Computed values

With r2SCAN, we obtain for InLuGe₂O₇ (C2/m) (same cell size and shape as InScGe₂O₇) a R(589 nm) of 9.342 %, an index of refraction n for 589 nm light of 1.880, an optical constant k at λ = 589 nm of 0.000, an index of refraction n for 193 nm light of 2.180 and an optical constant k at λ = 193 nm of 0.363.
With PBEsol, we obtain for PdTe5 (C2/m) (-1% biaxial strain in the (001) plane) (remark: doubtful: it relaxed to a cell whose proportions differ from the given one's by over 8%) a R(589 nm) of 80.82 %, an index of refraction n for 589 nm light of 1.753, an optical constant k at λ = 589 nm of 5.383, an index of refraction n for 193 nm light of 1.785 and an optical constant k at λ = 193 nm of 1.654.
With SCAN, we obtain for Ta₂Cu₃ (P4/nmm) a R(589 nm) of 56.46 %, an index of refraction n for 589 nm light of 2.127, an optical constant k at λ = 589 nm of 3.124, an index of refraction n for 193 nm light of 1.453 and an optical constant k at λ = 193 nm of 2.348.
With WC, we obtain for Ti6Al2O (P-3m1) (at 6 GPa) a R(589 nm) of 55.74 %, an index of refraction n for 589 nm light of 3.138, an optical constant k at λ = 589 nm of 3.352, an index of refraction n for 193 nm light of 1.497 and an optical constant k at λ = 193 nm of 1.925.
With r2SCAN, we obtain for Ti4FeAl5 (P4/mmm) a R(589 nm) of 49.38 %, an index of refraction n for 589 nm light of 3.226, an optical constant k at λ = 589 nm of 2.763, an index of refraction n for 193 nm light of 2.041 and an optical constant k at λ = 193 nm of 2.575.
With r2SCAN, we obtain for In₄Ga₃AlAs₈ (P4̄m2) (same cell size and shape as In₄Ga₃AlSb₈) a R(589 nm) of 41.04 %, an index of refraction n for 589 nm light of 3.436 and an optical constant k at λ = 193 nm of 2.064.
With MN15, we obtain for Cd₃HgS₄ (R3m) a R(589 nm) of 15.82 %, an index of refraction n for 589 nm light of 2.321, an optical constant k at λ = 589 nm of 0.000, an index of refraction n for 193 nm light of 2.302 and an optical constant k at λ = 193 nm of 0.783.
Calculations on Cu4In3Sn3 (P3m1) with r2SCAN yield a R(589 nm) of 77.77 %, an optical constant k at λ = 589 nm of 5.548, an index of refraction n for 193 nm light of 0.619 and an optical constant k at λ = 193 nm of 1.999.